gaseous SiMe3(dmp), name: (3-dimethylaminopropyl)trimethylsilane by G0W0@ωB97X-D3(BJ)//ωB97X-D3(BJ) -> ionization energy of occupied level 7, counted from the highest, degenerate levels grouped 13.1 eV, ionization energy of occupied level 8, counted from the highest, degenerate levels grouped 13.5 eV, ionization energy of occupied level 9, counted from the highest, degenerate levels grouped 13.8 eV, ionization energy of occupied level 10, counted from the highest, degenerate levels grouped 14.1 eV, ionization energy of occupied level 11, counted from the highest, degenerate levels grouped 14.5 eV, ionization energy of occupied level 12, counted from the highest, degenerate levels grouped 14.7 eV
orthorhombic iridium monosilicide (IrSi) (No. 62), migration of the P interstitial, P on the Si site with that Si atom displaced, slowest direction, along [001] by r2SCAN+rVV10 + harmonic transition-state theory on rescaled r2SCAN geometries and vibrations (remark: not checked against measurements; the lowest interstitial has a host atom off its site, which may take a high barrier to reach; in the undisturbed crystal it would dissolve less, bind to vacancies more strongly and perhaps move faster; one saddle of the network is mostly a move of host atoms, with an assumed prefactor; one hop wasn't confirmed by a DFT saddle, so a barrier may be higher; most of the impurity would be trapped at vacancies, so a measured diffusivity would be lower) -> log10 diffusivity (m²/s, T = 100 °C) -29.8, log10 diffusivity (m²/s, T = 400 °C) -19.5, log10 diffusivity (m²/s, T = 800 °C) -14.8, effective activation energy of diffusivity, −kB d(ln D)/d(1/T), at 400 °C 1.70 eV, log10 of the diffusion pre-exponential factor D0 (m²/s) at 400 °C -6.7
α-cristobalite SiO2(101) with OSiMe3 and OH coverages of 2.4 and 2.4 nm⁻², Cl atom (bonded to Ga; one of 3 alike) of intact adsorbed GaCl3, surface coverage 0.61 nm⁻² by r2SCAN+rVV10 (remark: one of several forms of this termination) -> Cl–Ga bond length 2.14 Å, z coordinate relative to the highest non-hydrogen atom of the slab without adsorbate -0.5 Å
tetragonal SrTiO3 (I4/mcm), Ag on Ti's site, net spin 1 μB at charge 0 and 2 μB at charge -1 by HISS (remark: one charge is never the lowest (negative U); depends on the cell's size; may include a distortion of the host itself; this method missed its lab check) -> (0/−) CTL above the VBM 1.13 eV, (0/−) CTL below the CBM 2.92 eV
the aqueous cleavage of the Ti-O bond of TiF3-OTi(OH)3 (a cluster model of TiO2) by OH⁻, 3 further explicit waters, etchant at 1 mol/L, hydrolysis by ωB97M-V/SMD//B3LYP-D4 (remark: this method missed its lab check; includes the metal's uptake of water; the metal may hold too few waters; forms with a further bridge, which can be much lower, were left out) -> electronic energy of the reactant complex relative to the isolated reactants -181.6 kJ mol⁻¹, electronic energy of the product complex relative to the isolated reactants -159.1 kJ mol⁻¹
gaseous FeCpMe(CO)2, name: dicarbonyl(cyclopentadienyl)(methyl)iron by binary-encounter-Bethe (BEB) theory on Hartree-Fock orbitals with an ωB97M-V threshold (remark: not checked against measurements) -> Maxwellian EII rate coefficient at kT_e = 2 eV 6.7e-16 m³/s, Maxwellian EII rate coefficient at kT_e = 3 eV 4.4e-15 m³/s, Maxwellian EII rate coefficient at kT_e = 5 eV 2.6e-14 m³/s, Maxwellian EII rate coefficient at kT_e = 10 eV 1.3e-13 m³/s
gallium(III) arsenide (GaAs), Mg_Ga-H_i, charge 0, atom: As with 1 H at 1.52 Å and 3 Ga at 2.46 to 2.49 Å, 1.5 Å from the defect by r2SCAN -> ground-state Bader charge of As -0.23 e, Δq_Bader(As) relative to the pristine bulk 0.44 e
non-crystalline In-Zn oxide of metal composition In:Zn = 5:1, O atom (neighbours In at 2.11 Å (which has 5 O), In at 2.12 Å (5 O), In at 2.23 Å (6 O), In at 2.27 Å (6 O); 3.8 Å from the defect) at an O vacancy (charge +2; the missing O was bonded to 3 In; nearest metals In at 1.9 Å, In at 2.1 Å, In at 3.0 Å, In at 3.6 Å and In at 3.7 Å) by HSE06 ΔSCF on r2SCAN geometries (remark: not checked against measurements; a learned potential made the glass; includes a lasting rearrangement of the glass; without the cell's charged background, about 0.2 eV higher per unit of positive charge) -> O 1s core-level binding energy shift relative to the O average in the defect-free film -0.10 eV
polar orthorhombic Hf0.25Zr0.75O2 (space group 29) with cation-site Sr at 3.12% and compensating O vacancies on 1.56% of the O sublattice, all stresses relaxed to zero, one SQS model Zr24Hf7SrO63, homogeneous (not domain-wall) switching with polar and spacer layers swapped by r2SCAN+rVV10 -> mean anion displacement between the two polarization states, relative to the cations 0.536 Å, effective charge per anion over the polarization reversal path -1.96 e
gaseous CF2=C=CF2, name: tetrafluoroallene by binary-encounter-Bethe (BEB) theory on G0W0 levels//ωB97X-D3(BJ) (remark: not checked against measurements) -> total electron-impact ionization cross section at 12 eV 0.119 Å², total electron-impact ionization cross section at 15 eV 0.577 Å², total electron-impact ionization cross section at 20 eV 1.69 Å², total electron-impact ionization cross section at 30 eV 4.48 Å², total electron-impact ionization cross section at 50 eV 7.62 Å², total electron-impact ionization cross section at 70 eV 8.92 Å²
β-Si3N4(0001) with surface Si-H and NH densities of 6.0 and 6.0 nm⁻², etch step (*N)2(*NH)SiH + HF(g) → (*N)(*NH)SiHF + *NH (HF breaking the Si-N back bond (to *N)), lateral cell size: 1.50 nm² by HSE06-D3(BJ)//r2SCAN+rVV10 (remark: r2SCAN+rVV10 missed its lab check on barriers) -> ΔE‡ relative to the adsorbed reactants 0.99 eV, ΔE‡ measured from the separated reactants 0.53 eV, energy barrier for the reverse reaction 0.48 eV
pristine GaN(10-10), N atom (bonded to 2 C and Si, and to Ga of the surface) of intact adsorbed SiH3(NiPr2), surface coverage 1.01 nm⁻² by r2SCAN on r2SCAN+rVV10 geometries (remark: at best metastable, as a reacted form is lower) -> ground-state Bader charge of N -1.46 e, N Bader charge (core-hole state, incl. hole charge) -1.30 e, change in adsorbate Bader electron population from the ground state to the core-hole state (overestimates electron transfer) 0.23
monoclinic hafnia (No. 14), C_O-V_O, 4-fold Hf-coordinated O site (mean distance 2.20 Å) and 3-fold Hf-coordinated O site (mean distance 2.08 Å), total magnetic moment 0 μB for q = +2 and 1 μB for q = +1, metastable configuration for q = +1 by HISS (remark: it has rearranged away from the named sites; one charge is never the lowest (negative U); such values missed their lab check) -> relaxation energy in charge state +2, from the equilibrium geometry of charge state +1 1.52 eV, relaxation energy in charge state +1, from the equilibrium geometry of charge state +2 1.23 eV
alpha-quartz germania (No. 152), Al_Ge-V_O, ground-state configuration in each charge state by HSE06 (remark: the supercell may bias an open shell's anisotropy; not checked against measurements) -> (+1/0) charge transition level above the VBM at -1.5% hydrostatic volume change 3.402 eV, (+1/0) charge transition level above the VBM at +1.5% hydrostatic volume change 3.292 eV, Fermi level above EV at which the stable charge state changes between +1 and 0, with -2% biaxial strain in the (001) plane 3.512 eV, CTL (+1/0) from the valence band edge at -1% strain, [100] uniaxial loading, most favourable orientation 3.417 eV, CTL (+1/0) from the valence band edge at +1% strain, [100] uniaxial loading, most favourable orientation 3.371 eV
amorphous In-Ga-Zn-O (In:Ga:Zn = 5:1:6), O atom (bonded to 4 Zn; 3.81 Å from the defect) at interstitial H (charge -1; as a hydroxyl; nearest metals Zn at 2.3 Å, Zn at 2.6 Å, In at 2.7 Å, In at 2.9 Å and In at 2.9 Å) by LAK on r2SCAN geometries (remark: such values missed their lab check; a learned potential made the glass; it may ionize in a larger cell; metals trap two of the electrons, and in HSE06 such forms are almost never as stable as charge +1; includes a lasting rearrangement of the glass) -> NQCC C_Q for ¹⁷O -1.91 MHz
bare (001) surface of monoclinic WO3, band of the antisymmetric Hf-Cl stretch of Cl bonded to Hf (one mode per cell) at the reacting site after the step HfCl4 → HfCl3* + Cl*, slab model with a cell area of 1.1 nm² by rev-vdW-DF2 (remark: not checked against measurements; the product may have lower forms) -> out-of-plane IR intensity per cell 11 km/mol
polar o-phase (Pca21) ZrO2 (001) film with 6 layers of metal ions and vacuum on both sides, polar axis along c, N substituted for O on the positive face and F for O on the negative face, 1 of each per 27 Å² cell by one-shot HSE06 on r2SCAN+rVV10 orbitals and geometries (remark: not checked against measurements; rough, as the bare film leaves this phase) -> energy change from the bare film (per pair of charges put on the faces, taking up HF and NH3 and giving off H2O, negative if favorable) 2.491 eV
Si(OH)2F–GeH3 molecule in water, reactant, before attack at the bond written as a dash by ωB97M-V/SMD//B3LYP-D4 -> WBI(Si–Ge_leaving) 0.90, q_IAO(central Si) 1.64 e, IAO partial charge of the leaving germanium atom 0.14 e, HOMO energy -10.165 eV, LUMO energy (may be a diffuse state) 0.762 eV
orthorhombic titanium disilicide (TiSi2) (No. 70), P on Si's site near Si on Ti's site, lattice parameters ordered a < b < c by r2SCAN (remark: another form has nearly the same energy) -> distance from the P defect atom to the nearest Si site of the perfect lattice 0.19 Å
InMe3 adsorbed on bare Ge(111), with adatoms and rest atoms (2×2), coverage 0.60 per nm², intact by r2SCAN+rVV10 (remark: at best metastable, as a reacted form is lower in r2SCAN+rVV10) -> length of the shortest adsorbate-to-surface In-Ge bond 2.81 Å, largest-magnitude change in In-C bond length on adsorption (signed) 0.029 Å
SiH4* → SiH3* + H* step on the (211) facet of Ir precovered with 1.6 hfac per nm², 1.82 nm² cell, hfac: hexafluoroacetylacetonate by rev-vdW-DF2 (remark: the saddle is mainly another motion than the bond's breaking; a reactant or product has no intact minimum) -> transition-state Si–H bond length for the bond being broken 1.54 Å, absolute value of the transition-state imaginary frequency, frozen slab 34 cm-1, net Bader charge on the adsorbate in the activated complex 0.07 e, zero-point energy correction to the forward activation energy -0.01 eV
V_O + N near the interface of amorphous Al2O3 on beta-Ga2O3(-201), 1.1 Å into the a-Al2O3 from interface 1 by r2SCAN (remark: one site in one model; a lower structure may be missing; not checked against measurements) -> passivation reaction energy (negative if exothermic) exchanging atoms with N2 molecules (Fermi level at mid-gap of β-Ga2O3) 0.37 eV, passivation reaction energy (negative if exothermic) from NH3, releasing 3/2 H2 (Fermi level at mid-gap of β-Ga2O3) 1.36 eV
short-circuited metal-insulator-metal stack (metal: Pt(111), insulator: wurtzite Al0.67Sc0.33N(0001)), 8 cation monolayers, zigzag cation ordering, fcc Pt electrodes strained to the film's in-plane lattice, abrupt single-domain, electrode metal of the first plane at the top interface swapped for Al, P pointing from the bottom interface toward the top one by TASK on r2SCAN+rVV10 geometries (remark: not checked against measurements; an electrode reconstructed) -> shift of the top interface's electron barrier from the unmodified interface's -0.96 eV
the reaction H2* + Cl* → HCl* + H* on Si-terminated Mo5Si3(110) by rev-vdW-DF2 -> TS bond distance of the cleaving H–H bond 1.12 Å, H-Cl bond length in the transition state (forming bond) 1.49 Å, absolute value of the transition-state imaginary frequency, frozen slab 627 cm-1, net Bader charge on the adsorbate in the activated complex -0.64 e, zero-point energy correction to the forward activation energy 0.00 eV